crystal, space group, case, functional, remark, result
monoclinic Ag2Mo3Te3O16, "C2, #5", negative charge carriers (e⁻), HSE06 + spin-orbit coupling, -, "S (900 K, doping 1e+18 cm⁻³) -731 μV/K; S (900 K, doping 1e+19 cm⁻³) -532 μV/K; S (900 K, doping 1e+20 cm⁻³) -335 μV/K; S (900 K, doping 1e+21 cm⁻³) -143 μV/K"
CdZnSeS, P3m1, electrons, HSE06 + spin-orbit coupling, -, "S (900 K, doping 1e+18 cm⁻³) -400 μV/K; S (900 K, doping 1e+19 cm⁻³) -211 μV/K; S (900 K, doping 1e+20 cm⁻³) -73 μV/K"
CsSH, I4/m, holes, HSE06 + spin-orbit coupling, -, "S (900 K, doping 1e+18 cm⁻³) 826 μV/K; S (900 K, doping 1e+19 cm⁻³) 627 μV/K; S (900 K, doping 1e+20 cm⁻³) 430 μV/K; S (900 K, doping 1e+21 cm⁻³) 243 μV/K"
Ca3Ta4O12F2, R-3m, holes, HSE06 + spin-orbit coupling, -, "S (900 K, doping 1e+18 cm⁻³) 819 μV/K; S (900 K, doping 1e+19 cm⁻³) 620 μV/K; S (900 K, doping 1e+20 cm⁻³) 422 μV/K; S (900 K, doping 1e+21 cm⁻³) 222 μV/K"
triclinic LiYMo2O8 (lithium yttrium molybdate), "P-1, #2", free holes, r²SCAN + spin-orbit coupling, "The holes are so heavy that they may hop rather than move in bands, which the calculation assumes", "S (900 K, doping 1e+18 cm⁻³) 842 μV/K; S (900 K, doping 1e+19 cm⁻³) 644 μV/K; S (900 K, doping 1e+20 cm⁻³) 446 μV/K; S (900 K, doping 1e+21 cm⁻³) 247 μV/K"
X1-lanthanum oxyorthosilicate, -, negative charge carriers (e⁻), r²SCAN + spin-orbit coupling, "The electrons are so heavy that they may hop rather than move in bands, which the calculation assumes", "S (900 K, doping 1e+18 cm⁻³) -869 μV/K; S (900 K, doping 1e+19 cm⁻³) -671 μV/K; S (900 K, doping 1e+20 cm⁻³) -472 μV/K; S (900 K, doping 1e+21 cm⁻³) -273 μV/K"
3R-molybdenum ditelluride, -, free holes, HSE06 + spin-orbit coupling, -, "S (900 K, doping 1e+18 cm⁻³) 610 μV/K; S (900 K, doping 1e+19 cm⁻³) 526 μV/K; S (900 K, doping 1e+20 cm⁻³) 332 μV/K; S (900 K, doping 1e+21 cm⁻³) 155 μV/K"
tetragonal Tl2CdGeTe4, "I-42m, #121", free holes, HSE06 + spin-orbit coupling, -, "S (900 K, doping 1e+18 cm⁻³) 10 μV/K; S (900 K, doping 1e+19 cm⁻³) 313 μV/K; S (900 K, doping 1e+20 cm⁻³) 179 μV/K; S (900 K, doping 1e+21 cm⁻³) 77 μV/K"